Calculated properties

r²SCAN+rVV10 gives the reaction BCl3 → BCl2* + Cl* (dissociative adsorption) on bare a-InGaZnO4 (simulation cell of area 1.16 nm²) (remark: one patch of a glass that a learned potential made) a new B-O bond length in the product of 1.32 Å and a new Cl-Zn bond length in the product of 2.29 Å.